Computed values

| Formula | System | Theory | Remark | Result |
|---|---|---|---|---|
| CH3OH adsorbed on Ni(111) | - | rev-vdW-DF2 | - | nearest surface Ni distance from adsorbate O 2.10 Å; C–H bond length in the adsorbate 1.10 Å; C–O bond length in the adsorbate 1.45 Å; O–H bond length in the adsorbate 0.98 Å |
| CF₃COOH on clean NiSi(010) (Pnma setting, b the shortest axis) | undissociated, 0.89 molecules/nm² | r2SCAN+rVV10 | the thin slab distorts; the surface is metastable, as it has a lower form; at best metastable, as a reacted form is lower in r2SCAN+rVV10 | minimum O-Ni distance between adsorbate O and surface Ni 2.12 Å; minimum C-Si distance between adsorbate C and surface Si 2.00 Å; minimum O-Si distance between adsorbate O and surface Si 1.69 Å; largest C-O bond length change, adsorbed minus free molecule 0.187 Å; largest C-C bond length change upon adsorption -0.018 Å; largest C-F bond length change, adsorbed minus free molecule 0.016 Å |